With r²SCAN+rVV10 with HSE06 band edges, we obtain for the Pnma SrH2(100)/R-3c Al2O3(11-23) interface a valence band offset ΔEv (positive if lower in Al2O3) of 1.85 eV and a conduction band offset ΔEc (positive if lower in Al2O3) of -2.13 eV. Calculations on Fd-3m Ge(111) covered by P21/c Ag2SiS3(10-1), fit 2 with r²SCAN+rVV10 yield a work of separation (WoS) of 1.14 J m⁻², a smallest cross-interface atomic separation of 2.32 Å and a dipole-induced potential shift at the interface of 0.102 eV.